First-principles data

[RPBE ΔSCF on r2SCAN+rVV10 geometries] clean Al(111) surface, C atom (in C6H14N; bonded to 3 H and C; one of 4 alike) of the adsorbed product of the step SiH3(NiPr2) → SiH3* + NiPr2*, θ = 0.91 nm⁻² (remark: not checked against measurements; the product may have lower forms): C 1s CLS (reference: C bonded to 3 H and C in SiH3(NiPr2) gas, adsorbate-free surface WF added) = -1.65 eV
[RPBE on r2SCAN+rVV10 geometries] a shorted capacitor of wurtzite Al0.67Sc0.33N (0001) between Ti-ended TiN(111) electrodes, 8 cation planes thick, ordered alloy with zigzag chains of the rarer cation, rock-salt TiN strained to fit the film, abrupt single-domain model, with Pt in place of the metal of the electrode's first plane at its top interface (remark: not checked against measurements; the electrode is strained by up to 5.6%; an electrode reconstructed; such voltages were far off in lab checks, mostly with the wrong sign): built-in potential Vbi (n-type Schottky barrier at the top electrode minus that at the bottom, at D = 0) = 0.70 V
[PBEsol on r2SCAN geometries] Nb4N3 (I4/mmm), Ge on Nb's site, the lowest of the inequivalent sites (remark: not checked against measurements): Ge impurity formation energy, referenced to bulk Ge and bulk Nb = 3.12 eV
[DFT (PBEsol)] monoclinic (P21/c) ZrO2 with Ca on 6.25% of the cation sites and Mo on 6.25% of the cation sites, stress-free, one quasi-random Zr28Ca2Mo2O64 cell: mean strain-clamped static permittivity, electronic plus ionic = 22.6, lowest principal clamped static permittivity ε^S = 18.2, intermediate principal low-frequency dielectric constant at constant strain, ionic plus electronic = 24.1, ε_max^S (static, largest principal value) = 25.6
[r2SCAN ΔSCF] ZB GaAs, complex of a Cu-for-Ga substitution and a Se-for-As substitution, charge -1, atom: Se with 1 Cu at 2.46 Å and 3 Ga at 2.50 Å, part of the defect (remark: such values missed their lab check, which had only other elements; one k-point can split like atoms by about 0.3 eV): Se 3d binding energy minus that of selenium substituting for arsenic in charge state +1 = -0.70 eV, initial-state term of ΔEB(Se 3d) (reference: Se on the As site, defect charge +1) = -0.75 eV, final-state contribution to the Se 3d core-level shift relative to Se on the As site in charge state +1 = 0.05 eV
[ωB97X-D3(BJ)] the transition state of the gas-phase protolysis SiH(N(CH3)2)3 + HCl → SiHCl(N(CH3)2)2 + HN(CH3)2, singlet path: breaking silicon–nitrogen bond distance = 2.08 Å, Mayer bond index of the breaking Si···N bond = 0.58, breaking hydrogen–chlorine bond distance = 2.22 Å, Mayer bond index of the breaking H···Cl bond = 0.08, distance between the Si and Cl atoms of the bond being made = 2.31 Å, Si–Cl Mayer bond order (forming bond) = 0.83
[optB88-vdW//rev-vdW-DF2] AlH(CH3)2* on Al/Ni-terminated NiAl(110) bearing 3.0 pre-adsorbed N,N′-dimethylacetamidinate (Me-amd) ligands per nm², 1.64 nm² cell, Me-amd: N,N'-dimethylacetamidinate (remark: a rough estimate, and no saddle): penetration energy of the molecule through the preadsorbed layer vs. gas phase = 0.12 eV
[ωB97M-V/C-PCM//B3LYP-D4] Zr-O bond scission of ZrF3-OSi(OH)3 by water in aqueous solution, as a cluster model of Zr silicate, 3 extra explicit H2O, pure water, hydrolysis reaction (remark: this method missed its lab check; includes the metal's uptake of water; the metal may hold too few waters; forms with a further bridge, which can be much lower, were left out): Gibbs free energy of association of the separated reactants into the reactant complex at 25 °C = -113.4 kJ/mol, activation free energy ΔG‡ for breaking the Zr-O bond at 25 °C (referenced to infinitely separated reactants) = -48.7 kJ/mol, ΔG of the product complex vs. separated reactants (25 °C) = -76.5 kJ/mol
[TASK on r2SCAN+rVV10 geometries] a shorted capacitor of polar (Pca21) ZrO2 (001) between W(110) electrodes, 8 cation planes thick, bcc W strained to fit the film, abrupt single-domain model, polarization counted from cubic fluorite, with 1 O removed for each outermost cation at its top interface, polarized toward the top interface (remark: not checked against measurements): through-thickness electric field in the film (positive along P, negative against it) = -6.0 MV/cm
[rev-vdW-DF2] CH2CN(ads) → CHCN(ads) + H(ads) on NiSi(010) (Ni/Si termination, b < a < c) (remark: this method missed its lab check): forward activation barrier from the adsorbed reactant = 1.24 eV
[binary-encounter-Bethe (BEB) theory on G0W0 levels//ωB97X-D3(BJ)] gaseous ClCO, name: chloroformyl radical (remark: not checked against measurements): total electron-impact ionization cross section Q_ion(100 eV) = 6.12 Å², total electron-impact ionization cross section Q_ion(200 eV) = 5.01 Å², total electron-impact ionization cross section Q_ion(500 eV) = 3.01 Å², total electron-impact ionization cross section Q_ion(1000 eV) = 1.84 Å²
[r2SCAN-D4//ωB97X-D3(BJ)] gas-phase dissociative electron attachment e⁻ + Mo(CO)(PMe3) → Mo(PMe3)⁻ (as loosely held pieces) + CO (remark: not checked against measurements): 0 K thermochemical limit for the reaction = 1.78 eV